Simulation summary

AlAuNiZr in P-6m2, #187; r²SCAN; absorption cross section per unit volume of a small sphere in water from 400 to 700 nm: 10 μm²/μm³; absorption cross section per unit volume of a small sphere in water from 700 to 1350 nm: 6.0 μm²/μm³
Fe6GaGe in P4/mmm; r²SCAN; absorption cross section per unit volume of a small sphere in water from 400 to 700 nm: 16 μm²/μm³; absorption cross section per unit volume of a small sphere in water from 700 to 1350 nm: 3.9 μm²/μm³
Ga3PtZr3 in C2/m, #12; r²SCAN; absorption cross section per unit volume of a small sphere in water from 400 to 700 nm: 16 μm²/μm³; absorption cross section per unit volume of a small sphere in water from 700 to 1350 nm: 6.3 μm²/μm³
GaHfPd2 in P63/mmc, #194; r²SCAN; absorption cross section per unit volume of a small sphere in water from 400 to 700 nm: 12 μm²/μm³; absorption cross section per unit volume of a small sphere in water from 700 to 1350 nm: 8.6 μm²/μm³
ErP2Ru2 in I4/mmm, #139; r²SCAN; absorption cross section per unit volume of a small sphere in water from 400 to 700 nm: 16 μm²/μm³; absorption cross section per unit volume of a small sphere in water from 700 to 1350 nm: 5.8 μm²/μm³
Al3Ca2Zn5 in Ibam, #72; r²SCAN; absorption cross section per unit volume of a small sphere in water from 400 to 700 nm: 18 μm²/μm³; absorption cross section per unit volume of a small sphere in water from 700 to 1350 nm: 5.3 μm²/μm³
ordered CuTe0.5S0.5 in R3m, #160; r²SCAN; absorption cross section per unit volume of a small sphere in water from 400 to 700 nm: 52 μm²/μm³; absorption cross section per unit volume of a small sphere in water from 700 to 1350 nm: 6.2 μm²/μm³
B2CuRh3 in C2/m, #12; r²SCAN; absorption cross section per unit volume of a small sphere in water from 400 to 700 nm: 16 μm²/μm³; absorption cross section per unit volume of a small sphere in water from 700 to 1350 nm: 5.0 μm²/μm³
CuInIrSc in F-43m, #216; r²SCAN; absorption cross section per unit volume of a small sphere in water from 400 to 700 nm: 16 μm²/μm³; absorption cross section per unit volume of a small sphere in water from 700 to 1350 nm: 7.9 μm²/μm³
NiPdAgIn in F-43m; r²SCAN; absorption cross section per unit volume of a small sphere in water from 400 to 700 nm: 24 μm²/μm³; absorption cross section per unit volume of a small sphere in water from 700 to 1350 nm: 6.5 μm²/μm³
Nb3Zn3N in Fd-3m; r²SCAN; absorption cross section per unit volume of a small sphere in water from 400 to 700 nm: 13 μm²/μm³; absorption cross section per unit volume of a small sphere in water from 700 to 1350 nm: 4.9 μm²/μm³
BaGeRhZn2 in P4/mmm, #123; r²SCAN; absorption cross section per unit volume of a small sphere in water from 400 to 700 nm: 12 μm²/μm³; absorption cross section per unit volume of a small sphere in water from 700 to 1350 nm: 5.7 μm²/μm³